Y4Ir4Ga in C2/m, #12 by r²SCAN → absorption of a small sphere in water (400 to 700 nm) 15 μm²/μm³, absorption of a small sphere in water (700 to 1350 nm) 4.8 μm²/μm³